Computed values

r2SCAN predicts that the barium tantalum vanadium oxide BaTaVO6 (space group P3) has a number of electrons in occupied 2p states per O atom of 4.9 and an occupied O 2p band center relative to the valence band maximum of -2.01 eV.